Ge1 In4 S2 Si1 Te4 [Amm2]
functional: LDA
remark: doubtful: it includes the strain energy of another functional's geometry
mixing enthalpy with respect to I4mm In2GeSTe2 and I4mm In2SiSTe2: -1.217 meV/atom